First-principles data

Al3Ga3Sb4As2 (P3m1) | PET-OMat-S (machine-learned potential) | elastic constant C44 27.18 GPa | Poisson's ratio (Hill average) 0.249 | Vickers hardness (empirical estimate) 4.595 GPa | longitudinal speed of sound in a polycrystal 4.455 km/s | transverse speed of sound in a polycrystal 2.575 km/s | elastic Debye temperature 280.4 K
YLiGa (C2/m) | SevenNet-0 (machine-learned potential) (remark: doubtful: it relaxed to a cell whose proportions differ from the given one's by over 8%) | shear modulus (Hill average) 16.21 GPa | Young's modulus (Hill average) 44.00 GPa | Poisson's ratio (Hill average) 0.357 | longitudinal speed of sound in a polycrystal 4.082 km/s | transverse speed of sound in a polycrystal 1.923 km/s | elastic Debye temperature 233.9 K
ordered Sc0.25Al0.75N (P-43m) | DFT (PBEsol) | onset of strong absorption (10 per μm) 4.037 eV | reflectance at 589 nm 18.30 % | refractive index at 589 nm 2.495 | extinction coefficient at 589 nm 0.000 | refractive index at 193 nm 2.010 | extinction coefficient at 193 nm 1.695
InS (I4/mmm) | DFT-LDA | density of states within about 0.2 eV of the Fermi level 0.081 states/eV per atom
Pb3SnO (Pm-3m) | DFT-LDA | density of states within about 0.2 eV of the Fermi level 0.219 states/eV per atom
TaCoPt2Al4 (P4/mmm), same cell size and shape as TaCoNi2Al4 | DFT (PBEsol) | density of states within about 0.2 eV of the Fermi level 0.466 states/eV per atom | spin polarisation near the Fermi level -8.53 % | largest spin moment on one atom 0.297 μB
IrO3 (R-3c), (11-20) plane strained biaxially by -2% | DFT-LDA | density of states within about 0.2 eV of the Fermi level 0.447 states/eV per atom
ZrGeO4 (P4/nbm) | GW (G0W0@r2SCAN) | calculated smallest direct gap 5.594 eV
Ba3GeO (Pm-3m) | SevenNet-0 (machine-learned potential) | formation energy -1.3 eV/atom
Sr2Pd4As3Pb (P-4m2), -0.75% biaxial strain in the (110) plane | DFT (PBEsol) | volume 21 Å³/atom
TiFe2In (P4/mmm) | WC | density of states within about 0.2 eV of the Fermi level 0.916 states/eV per atom | mean Fermi velocity 2.343 10⁵ m/s | spin polarisation near the Fermi level -5.88 % | largest spin moment on one atom 1.955 μB
Li6MoO6 (R-3) | HSE06 hybrid DFT | volume 9 Å³/atom
CaIn2As2 (P6_3/mmc) | PET-OMat-S (machine-learned potential) | shear modulus (Hill average) 26.71 GPa | Young's modulus (Hill average) 66.74 GPa | elastic constant C11 83.59 GPa | elastic constant C12 23.47 GPa | elastic constant C13 26.50 GPa | elastic constant C33 79.16 GPa
Ta2NbAl5 (I4/mmm) | PET-OMAD-S (machine-learned potential) | volume 16 Å³/atom
Ba2SrLu4O9 (R32), at 15 GPa | r2SCAN meta-GGA | hole mass (harmonic mean over directions) 1.092 m_e
NaHg2AlS4 (I-42m) | HSE06 hybrid DFT | calculated band gap 2.0 eV
MoCoNi2Si5 (Imm2), (100) plane strained biaxially by +2% | PET-OMat-S (machine-learned potential) | energy relative to the unstrained cell 7.338 meV/atom | mean in-plane stress, positive in tension 4.332 GPa
Ga4Al2N5P (Cm) | PET-OMAD-S (machine-learned potential) | formation energy -0.7 eV/atom
Pt5NiPdSi2 (I-4m2) | vdW-DF2 | calculated band gap 0.0 eV
AgHgPS4 (I-4) | HSE06 hybrid DFT | density 4.466 g/cm³ | mean distance to the nearest neighbour 2.191 Å | lattice constant a 6.007 Å | lattice constant c 9.637 Å | mean distance from the Ag site to its 4 nearest neighbours 2.556 Å
MgLaCu (C2/m), under an applied pressure of 2 GPa | r2SCAN meta-GGA | volume 24 Å³/atom
C2H2N6O4 (P21/c), at 6 GPa | r2SCAN+D3(BJ) | longest distance from C to its first shell of neighbours 1.427 Å | change in volume -17.71 %
CrSCl (P3m1) | rev-vdW-DF2 | magnetic moment 1.0 μB/atom
Pt2PdSe6 (P-31m) | PBEsol+DMFT | calculated band gap 0.0 eV